First-principles data

Task: estimate the HSE06 result for antifluorite Li2Te.
Answer: calculated electronic band gap 3.18 eV

Q: What does PBEsol give for Rb2Cd2SnTe4 in C2/m?
A: The calculated electronic band gap is 0.87 eV.

Q: What does HSE06 give for InAlRaTe4 in I222, orthorhombic (+1.2% uniaxial strain parallel to [100])?
A: The softest optical mode frequency at q = 0 (negative if unstable) is 25.44 cm^-1.

Q: What does PBEsol give for GaPtV in P-62m, hexagonal?
A: The softest optical mode frequency at q = 0 (negative if unstable) is 65.35 cm^-1.

Q: What does PET-OMAD-S (machine-learned potential) give for SnGeSi in C2/m, monoclinic (biaxially strained by -2.4% in the (100) plane, cell otherwise fixed)?
A: The softest optical mode frequency at q = 0 (negative if unstable) is 46.39 cm^-1.

Task: estimate the r²SCAN result for Zn4CdSSe4 in Imm2, orthorhombic.
Answer: volume per atom 23.2 Å3/atom

Q: What does PET-MAD-S 1.6 (machine-learned potential) give for AgHf in P4/nmm, tetragonal?
A: The volume per atom is 19.3 Å3/atom.

Task: estimate the vdW-DF3-opt2 result for SnCdK2O4 in I-4, tetragonal.
Answer: directional harmonic mean hole mass ⟨1/m_h*⟩⁻¹ 1.515 m_e